First-principles data

formula & space group & case & functional & remark & energy of formation [eV] \\
\hline
Mg₃Pb₅S₇Se & Cm & neutral Se-on-Pb antisite (SePb) (site 2 of 5), 48-atom supercell, referenced to the pure elements & HSE06 & doubtful: it includes the strain energy of another functional's geometry & 2.1 \\
Ga₂BN₃ & Imm2 & neutral Ga-on-B antisite (GaB), 30-atom supercell, referenced to the pure elements & HSE06 & doubtful: it includes the strain energy of another functional's geometry & 0.8 \\
Ge₃Si₂C & P3m1 & neutral C-on-Ge antisite (CGe) (next to 3 Ge and 1 Si), 24-atom supercell, referenced to the pure elements & PBEsol & - & 0.7 \\
BeZnSe₂ & Pmc2₁ & neutral Se monovacancy (VSe) (site 2 of 2), 32-atom supercell, referenced to the pure elements & r2SCAN & - & 3.7 \\
LuAlO₃ & Imma & neutral interstitial Li atom (Liᵢ), 40-atom supercell, referenced to the pure elements & r2SCAN & - & 4.4 \\
Ge₃SiC₄ & P6̄m2 & neutral Ge monovacancy (VGe) (site 1 of 2), 32-atom supercell, referenced to the pure elements & r2SCAN+D3(BJ) & - & 7.1 \\
Nb₃Zn & Pm3̄n & neutral interstitial C atom (Cᵢ), 32-atom simulation cell, Zn-rich chemical potentials & r2SCAN & - & 0.6 \\
MgHg₃S₃Se & R3m & neutral Mg-on-Hg antisite (MgHg) (next to 3 S and 1 Se), 32-atom supercell, referenced to the pure elements & HSE06 & doubtful: it includes the strain energy of another functional's geometry & -2.5 \\
CaMgCu & P4/nmm & neutral Ca monovacancy (VCa), 48-atom supercell, referenced to the pure elements & r2SCAN & - & 2.0 \\
Sc₆ZnSb₂ & P6̄2m & neutral Sb monovacancy (VSb), 27-atom supercell, referenced to the pure elements & HSE06 & doubtful: it includes the strain energy of another functional's geometry & 4.2 \\
Zr₂Pd₂Ag₂InAl & P4̄m2 & neutral Al-on-In antisite (AlIn), 32-atom supercell, referenced to the pure elements & r2SCAN+SOC & doubtful: it includes the strain energy of another functional's geometry & -0.1 \\
La2YLuO6 & P21/c & neutral Lu-on-Y antisite, 40-atom cell, from the pure elements & HSE06 & - & 0.0 \\